Calculated properties

- monoclinic hafnium oxide, pair made of S replacing O and an interstitial H atom, charge -1, at a 3-fold site of O, C1 symmetry, local vibrational mode: the 3rd highest of 3: PBEsol at r²SCAN's lattice harmonic vibrational frequency 883 cm-1
- (101)-oriented alpha-cristobalite SiO$_2$ with 4.9 Q3 Si-OH surface sites per nm², band of the bend of OH bonded to Si (the 2nd highest in wavenumber of 3 such; one mode per cell) at the reacting site after the step O-SiH2I* + H2O → O-SiH2(OH)* + HI (earlier: SiH2I2 binds at O-H and loses I as HI), 1.6 nm² cell: r²SCAN+rVV10 (remark: such values missed their lab check in r2SCAN+rVV10; the product may have lower forms) harmonic frequency 1034 cm-1, ν̃_harm with H replaced by ²H 782 cm-1
- hydroxylated tetragonal SrTiO3(001), SrO-ended, with 3.3 OH that bridge two Sr and 3.3 lattice OH per nm², band of the bend of OH bonded to two Sr and Ti (the higher in wavenumber of 2 such; 4 modes per cell), 1.2 nm² cell: rev-vdW-DF2 (remark: such values missed their lab check in r2SCAN+rVV10; the real surface's full reconstruction is left out) intensity-weighted centroid of the harmonic frequencies 1164 cm-1
- gaseous PtO2⁺, doublet, cation of: platinum dioxide: ωB97X-D3(BJ) harmonic vibrational wavenumber (mode 1 of 4, in increasing order) 137 cm-1, harmonic vibrational wavenumber (mode 2 of 4, in increasing order) 138 cm-1, harmonic vibrational wavenumber (mode 3 of 4, in increasing order) 661 cm-1, harmonic vibrational wavenumber (mode 4 of 4, in increasing order) 773 cm-1
- alpha-Al2O3 (R-3c), interstitial H next to interstitial O, charge +1, C1 symmetry, local vibrational mode: the 4th highest of 4, mainly a stretch of O-O: r²SCAN (remark: its lab check passed, but had no case like this) harmonic vibrational frequency 1010 cm-1, ¹⁸O-labelled mode wavenumber in the harmonic approximation (label replacing the ¹⁶O of the defect) 983 cm-1, harmonic vibrational frequency with one ¹⁶O atom 1.45 Å from the defect's O replaced by ¹⁸O 984 cm-1
- (2×1)-reconstructed Si(100) surface with each dimer atom capped by a single H, band of the rock of CH3 bonded to C (mixed with the C-C stretch of CH3 bonded to C; the higher in wavenumber of 2 such; one mode per cell) at the reacting site after the step Si-H* + Hf(NEtMe)4 → Si-NEtMe* + HfH(NEtMe)3, 1.2 nm² cell: r²SCAN+rVV10 (remark: the product may have lower forms) harmonic frequency 1076 cm-1
- (2×1)-reconstructed Ge(100) surface with each dimer atom capped by a single H, band of the umbrella of CH3 bonded to N (2 modes per cell) at the reacting site after the step Ge-H* + SiMe3(NMe2) → Ge-NMe2* + SiHMe3, 1.3 nm² cell: rev-vdW-DF2 (remark: the product may have lower forms) intensity-weighted centroid of the harmonic frequencies 1397 cm-1
- B4 zinc oxide, pair made of Li replacing Zn and N replacing O, charge -1, C3v symmetry, local vibrational mode: the highest of 4, 2-fold degenerate: PBEsol at r²SCAN's lattice (remark: its lab check passed, but had no case like this) harmonic vibrational frequency 617 cm-1
- β-Ga2O3 (C2/m), Li on Ga's site next to interstitial H, charge -1, at a 4-fold site of Ga, Cs symmetry, local vibrational mode: the 2nd highest of 2, a bend or wag of H across its bond to O: HSE06 at r²SCAN's lattice (remark: may lie within the host's longitudinal optical band) harmonic vibrational frequency 830 cm-1
- gaseous WHCl2, name: dichlorohydridotungsten: ωB97X-D3(BJ) harmonic vibrational wavenumber (mode 1 of 6, in increasing order) 85 cm-1, harmonic vibrational wavenumber (mode 2 of 6, in increasing order) 88 cm-1, harmonic vibrational wavenumber (mode 3 of 6, in increasing order) 398 cm-1, harmonic vibrational wavenumber (mode 4 of 6, in increasing order) 409 cm-1, harmonic vibrational wavenumber (mode 5 of 6, in increasing order) 625 cm-1, harmonic vibrational wavenumber (mode 6 of 6, in increasing order) 2006 cm-1
- clean Ru(0001), band of the O-H stretch of OH bonded to three Ru (one mode per cell) at the reacting site after the step H2O → OH* + H* (H2O dissociates at a bond to H), 1.0 nm² cell: GGA-PBEsol (remark: such values missed their lab check in r2SCAN+rVV10; the product may have lower forms) harmonic frequency 3649 cm-1
- GaN(0001) with a full mixed monolayer on the first-layer Ga atoms (75% OH, 25% H$_2$O), band of the O-H stretch of hydrogen-bonded OH2 bonded to Ga (the 3rd highest in wavenumber of 5 such; one mode per cell), 1.0 nm² cell: rev-vdW-DF2 (remark: the slab has an unscreened polarization field) harmonic frequency 2769 cm-1
- gaseous ScCl2⁺, singlet, cation of: scandium dichloride: ωB97X-D3(BJ) harmonic vibrational wavenumber (mode 1 of 3, in increasing order) 103 cm-1, harmonic vibrational wavenumber (mode 2 of 3, in increasing order) 495 cm-1, harmonic vibrational wavenumber (mode 3 of 3, in increasing order) 553 cm-1
- gaseous RuCl(OH), name: chloro(hydroxo)ruthenium: ωB97X-D3(BJ) harmonic vibrational wavenumber (mode 1 of 6, in increasing order) 93 cm-1, harmonic vibrational wavenumber (mode 2 of 6, in increasing order) 107 cm-1, harmonic vibrational wavenumber (mode 3 of 6, in increasing order) 387 cm-1, harmonic vibrational wavenumber (mode 4 of 6, in increasing order) 493 cm-1, harmonic vibrational wavenumber (mode 5 of 6, in increasing order) 673 cm-1, harmonic vibrational wavenumber (mode 6 of 6, in increasing order) 3927 cm-1
- gaseous MoCl2I⁺, triplet, cation of: dichloroiodomolybdenum: ωB97X-D3(BJ) harmonic vibrational wavenumber (mode 1 of 6, in increasing order) 13 cm-1, harmonic vibrational wavenumber (mode 2 of 6, in increasing order) 72 cm-1, harmonic vibrational wavenumber (mode 3 of 6, in increasing order) 108 cm-1, harmonic vibrational wavenumber (mode 4 of 6, in increasing order) 300 cm-1, harmonic vibrational wavenumber (mode 5 of 6, in increasing order) 476 cm-1, harmonic vibrational wavenumber (mode 6 of 6, in increasing order) 508 cm-1
- hydroxylated bixbyite-type In$_2$O$_3$(111) (3.4 bridging OH nm⁻²), band of the bend of OH bonded to three In (the higher in wavenumber of 2 such; one mode per cell) at the reacting site after the step O-H* + HfCl4 → O-HfCl3* + HCl, 1.8 nm² cell: r²SCAN+rVV10 (remark: such values missed their lab check in r2SCAN+rVV10; the product may have lower forms) harmonic frequency 820 cm-1, ν̃_harm with H replaced by ²H 599 cm-1